How well do first-principles methods describe Cs2GeP4O13 (P-1)?

Density. Experiment gives 3.66 g/cm³ (triclinic, single crystal, 298 K, calculated from X-ray cell, single-crystal X-ray diffraction). Calculations give 3.61 g/cm³ with r2SCAN.